- cubic Ni2B(311) (Fm-3m), 8.7 Å thin film: r2SCAN+rVV10 surface energy γ 3.0 J m-2
- triclinic Au2GeBi2(110) (P-1), 7.7 Å thin film: r2SCAN (remark: doubtful: it includes the strain energy of another functional's geometry) surface energy γ 0.3 J m-2
- rhombohedral Ga3Ag3Mg(10-11) (R-3), 12.2 Å thin film: PET-OMat-S (machine-learned potential) surface energy γ 0.6 J m-2
- tetragonal Pt(110) (I4/mmm), 21.3 Å thin film: r2SCAN+SOC (remark: doubtful: it includes the strain energy of another functional's geometry) surface energy γ 1.6 J m-2 [measured: Pt (Fm-3m): mean surface energy 2.28 J/m² (polycrystal)]
- hexagonal ScLuLa2O6(11-20) (P-6m2), 3.8 Å thin film: r2SCAN+D3(BJ)-ATM surface energy γ 1.1 J m-2
- monoclinic HfO2 (P21/c), (100) surface, 5.0 Å film: HSE06 surface energy γ 1.7 J m-2
- RbLiTeCl6 (P312), (11-20) surface, 9.9 Å film: PBEsol surface energy γ 0.2 J m-2
- triclinic CrSr2N3(001) (P-1), 6.0 Å thin film: HSE06 surface energy γ 0.9 J m-2
- tetragonal Cu4Ag3(100) (I4/mmm), 7.1 Å thin film: MACE-MPA-0 (machine-learned potential) surface energy γ 1.1 J m-2
- tetragonal PdY2Ca(110) (P4/mmm), 7.5 Å thin film: HSE06 (remark: doubtful: it includes the strain energy of another functional's geometry) surface energy γ 0.8 J m-2
- hexagonal Al3Co2RhHf3(10-10) (P-62m), 17.8 Å thin film: HSE12s (remark: doubtful: it includes the strain energy of another functional's geometry) surface energy γ 2.4 J m-2
- tetragonal Rh4CrTi5(110) (P4/mmm), 4.2 Å thin film: HSE12 (remark: doubtful: it includes the strain energy of another functional's geometry) surface energy γ 2.2 J m-2
- hexagonal Sn2Al3RhLa3(10-10) (P-62m), 19.3 Å thin film: HSE06 (remark: doubtful: it includes the strain energy of another functional's geometry) surface energy γ 0.9 J m-2
- monoclinic Zn2Hg3Se2Te3(010) (Cm), 6.5 Å thin film: PBEsol+D3(BJ) (remark: doubtful: it includes the strain energy of another functional's geometry) surface energy γ 0.5 J m-2
- Cs2SnHg2Te4 (C2/m), (010) surface, 7.0 Å film: WC (remark: doubtful: it includes the strain energy of another functional's geometry) surface energy γ 0.3 J m-2
- Y3AuZn2 (P-3m1), (11-20) surface, 5.0 Å film: r2SCAN+SOC (remark: doubtful: it includes the strain energy of another functional's geometry) surface energy γ 1.1 J m-2
- orthorhombic TlKSe3(110) (Cmc21), 12.0 Å thin film: r2SCAN+SOC (remark: doubtful: it includes the strain energy of another functional's geometry) surface energy γ 0.2 J m-2
- monoclinic AgScSrTe3(100) (P21/m), 16.2 Å thin film: PBEsol surface energy γ 0.6 J m-2
- orthorhombic GaZn3Cu(010) (Cmcm), 23.0 Å thin film: LDA (remark: doubtful: it includes the strain energy of another functional's geometry) surface energy γ 1.6 J m-2
- CuInGa3 (P21/m), (010) surface, 7.8 Å film: LDA (remark: doubtful: it includes the strain energy of another functional's geometry) surface energy γ 0.9 J m-2
- monoclinic Sn2CaK2S4(100) (C2/m), 13.0 Å thin film: WC (remark: doubtful: it includes the strain energy of another functional's geometry) surface energy γ 0.3 J m-2
- tetragonal Ni2PtCo(100) (I-4m2), 5.4 Å thin film: PBEsol surface energy γ 2.6 J m-2
- SrCuGe (P-6m2), (11-20) surface, 12.5 Å film: r2SCAN surface energy γ 1.0 J m-2
- hexagonal CoFe2Mn(11-20) (P-6m2), 6.1 Å thin film: MEAM (force field) surface energy γ 2.1 J m-2
- Ru3Ni (P-6m2), (11-20) surface, 6.7 Å film: r2SCAN surface energy γ 3.2 J m-2
- WFePt2 (P4/mmm), (110) surface, 5.8 Å film: r2SCAN surface energy γ 2.7 J m-2
- tetragonal ZnNb2Hf2(110) (I4/mmm), 4.7 Å thin film: vdW-DF2 (remark: doubtful: it includes the strain energy of another functional's geometry) surface energy γ 1.7 J m-2
- tetragonal Au6NiPd(100) (I4/mmm), 10.1 Å thin film: HSE06 (remark: doubtful: it includes the strain energy of another functional's geometry) surface energy γ 1.1 J m-2
- tetragonal Pt2Hf(001) (I4/mmm), 13.0 Å thin film: PET-OMAD-S (machine-learned potential) surface energy γ 1.8 J m-2
- tetragonal Ga4InAs2Sb3(100) (I-4m2), 6.4 Å thin film: TM (remark: doubtful: it includes the strain energy of another functional's geometry) surface energy γ 0.6 J m-2
- monoclinic SrSeO3(100) (P21/m), 8.4 Å thin film: LDA (remark: doubtful: it includes the strain energy of another functional's geometry) surface energy γ 0.7 J m-2
- monoclinic Al8Mo2Nb(100) (C2/m), 9.1 Å thin film: HSE06 (remark: doubtful: it includes the strain energy of another functional's geometry) surface energy γ 2.3 J m-2